{"formula": "trigonal ordered Mg₀.₁₂₅Cd₀.₅Zn₀.₃₇₅S", "sg": "P3m1, trigonal", "case": "+0.8% uniaxial strain along [0001]", "xc": "DFT (PBEsol)", "effective mass of electrons [m₀]": 0.15}
{"formula": "Ir2Rh4Al3Cd3", "sg": "Pmmm", "case": "on the lattice of Ir2Rh4Al3Ga3", "xc": "hybrid DFT (HSE06)", "calculated bandgap [eV]": 0.00}
{"formula": "trigonal CuAg₃Au₃In₅", "sg": "P3m1, trigonal", "xc": "N12", "mean atomic volume [A^3/atom]": 21.5}
{"formula": "tetragonal HgIrLi₂", "sg": "I4/mmm, tetragonal", "xc": "SG4", "mean atomic volume [A^3/atom]": 14.4}
{"formula": "tetragonal IrNi₄", "sg": "I4/mmm, tetragonal", "xc": "DFT (PBEsol)", "remark": "doubtful", "spin-orbit-induced magnetic anisotropy energy (positive for an easy axis) [meV atom⁻¹]": 0.083, "magnetocrystalline anisotropy energy density (positive for an easy axis) [MJ/m³]": 1.183}
{"formula": "tetragonal Ca₄Bi₂O", "sg": "I4/mmm, tetragonal", "case": "+1.5% uniaxial strain along [100], other dimensions held", "xc": "hybrid DFT (HSE06)", "effective mass of electrons [m₀]": 0.24}
{"formula": "triclinic C₁₀H₈N₂O₂Se", "sg": "P-1, triclinic", "xc": "DD-RSH-CAM", "calculated lowest direct band-gap energy E_dir [eV]": 4.377}
{"formula": "rhombohedral Li₂TeI₆", "sg": "R-3, rhombohedral", "xc": "HSE12s", "effective mass of electrons [m₀]": 1.29}
{"formula": "RhNi2Cu5", "sg": "C2/m", "xc": "DFT (r2SCAN)", "calculated bandgap [eV]": 0.00}
{"formula": "monoclinic Na₂YBiO₄", "sg": "P2/m, monoclinic", "xc": "OFR2", "effective mass of electrons [m₀]": 0.46}
{"formula": "trigonal LaYGeN₂O₂", "sg": "P3m1, trigonal", "xc": "LAK", "E_form [eV/atom]": -1.99}
{"formula": "α-Ti₃AlC₂", "case": "+4.5% shear strain between [1-100] and [0001]", "xc": "DFT-LDA", "DOS near EF (about ±0.4 eV) [states/eV per atom]": 0.341}